When a short-circuited Pt(111)/wurtzite Al$_{0.67}$Sc$_{0.33}$N(0001)/Pt(111) capacitor (8 cation planes thick, ordered alloy with zigzag chains of the rarer cation, fcc Pt strained to fit the film, abrupt single-domain model, polarized from bottom to top, with one added H atom in the layer of cation plane 2 from the bottom, one per 55 Å², neutral cell) is calculated with r2SCAN+rVV10 (remark: not checked against measurements), the incorporation energy of the added H relative to H$_{2}$ at 0 K, uncorrected is 0.24 eV, the number of electrons donated by the defect to the bottom electrode's own atoms (Bader analysis) is 0.26, the Bader electron transfer ΔN (defect → top-electrode atoms) is 0.07 and the Bader charge of the added H is 0.34 e.

We ran r2SCAN+rVV10 on a capacitor at V = 0 (film: wurtzite Al$_{0.67}$Sc$_{0.33}$N (0001), both electrodes: TiN (111) with Ti termination) (8 cation planes thick, ordered alloy with zigzag chains of the rarer cation, rock-salt TiN strained to fit the film, abrupt single-domain model, polarized from bottom to top, with one added H atom in the top electrode, one per 55 Å², neutral cell) (remark: not checked against measurements; the electrode is strained by up to 5.6%) and found that its incorporation energy of the added H relative to H$_{2}$ at 0 K, uncorrected is 2.80 eV, its number of electrons donated by the defect to the bottom electrode's own atoms (Bader analysis) is -0.04, its Bader electron transfer ΔN (defect → top-electrode atoms) is -0.35, its Bader charge of the added H is -0.35 e and its depth of the added H past the electrode's first metal plane is 1.88 Å.